Computed values

Formula; Symmetry; Functional; Result
C2H6MnO6; P21/c; r²SCAN+U+rVV10 shifted to the HSE06 gap; "n∞ 1.55; electronic contribution to the dielectric constant 2.39; real refractive index (589 nm) 1.56; zero-frequency electronic birefringence Δn(0) 0.078; birefringence Δn at 589 nm 0.083; Abbe number Vd 54"
orthorhombic Sb2SeS2; Pnma; r²SCAN+rVV10 shifted to the HSE06 gap; "n∞ 4.27; electronic contribution to the dielectric constant 18.2; real refractive index (589 nm) 3.61; zero-frequency electronic birefringence Δn(0) 2.184; birefringence Δn at 589 nm 0.570; direct absorption onset at α = 1 μm⁻¹ 0.89 eV"
Gd4O4Se3; Amm2; r²SCAN shifted to the HSE06 gap; "n∞ 2.72; electronic contribution to the dielectric constant 7.38; real refractive index (589 nm) 3.35; zero-frequency electronic birefringence Δn(0) 1.129; birefringence Δn at 589 nm 2.372; direct absorption onset at α = 1 μm⁻¹ 2.32 eV"
rhombohedral SrNpBr6; R-3; r²SCAN+rVV10 shifted to the HSE06 gap; "n∞ 1.88; electronic contribution to the dielectric constant 3.52; real refractive index (589 nm) 1.93; zero-frequency electronic birefringence Δn(0) 0.003; birefringence Δn at 589 nm 0.001; Abbe number Vd 19"